Compound & Symmetry & Method & Result \\
\hline
La3AuGa2 & P4/mmm & r²SCAN & mass per unit volume 7.760 g/cm3; mean nearest-neighbour distance 3.262 angstrom; a 3.699 angstrom; ⟨dNN⟩ (Ga site, 14-fold coordination) 3.491 angstrom \\
CuHfP2 & #129 & r²SCAN & mass per unit volume 8.538 g/cm3; mean nearest-neighbour distance 2.508 angstrom; a 3.574 angstrom; unit-cell parameter c 9.258 angstrom; ⟨dNN⟩ (Hf site, 8-fold coordination) 2.699 angstrom \\
Cd6Se5S & P31m & r²SCAN & mass per unit volume 5.394 g/cm3; mean nearest-neighbour distance 2.610 angstrom; a 7.465 angstrom; unit-cell parameter c 7.026 angstrom; mean separation ⟨d⟩ between sulfur and its 4 closest neighbors 2.555 angstrom; mean separation ⟨d⟩ between selenium and its 4 closest neighbors 2.655 angstrom \\
CaZrGe2O7 & C2 & r²SCAN & mass per unit volume 4.368 g/cm3; mean nearest-neighbour distance 1.823 angstrom; a 7.002 angstrom; lattice parameter b 8.817 angstrom; unit-cell parameter c 4.885 angstrom; angle between the a and c axes of the conventional cell 101.5 ° \\